According to GGA-PBEsol, Cu(Rh) (next to 4 Rh, 8 Ti and 2 V) in Rh₅Ti₆V [C2/m, monoclinic] (1 of 15 replaced) has a D(E) averaged from about 0.4 eV below to about 0.4 eV above E_F of 0.871 states/eV per atom.
At the optB88-vdW level, AgZn₆Zr₂ [P6/mmm, hexagonal] shows a D(E) averaged from about 0.4 eV below to about 0.4 eV above E_F of 0.538 states/eV per atom.
According to LDA (VWN), S₈SnTa₂W [P1, triclinic] has a D(E) averaged from about 0.4 eV below to about 0.4 eV above E_F of 0.379 states/eV per atom.
At the GGA-PBEsol level, a neutral Si vacancy (6-fold site) in MgScPt4Si2 [Amm2] (24-atom cell) shows a D(E) averaged from about 0.4 eV below to about 0.4 eV above E_F of 0.390 states/eV per atom.